hydrogen-passivated silicon (001) 2×1 surface at +3.0% strain parallel to the surface, reaction PH3(g) + H* → PH2* + H2(g) (exchange with a surface group; the two bonds swap partners) at a surface Si atom, 2.51 nm² supercell by r2SCAN+rVV10 -> bond distance of the new P-Si bond in the product state 2.27 Å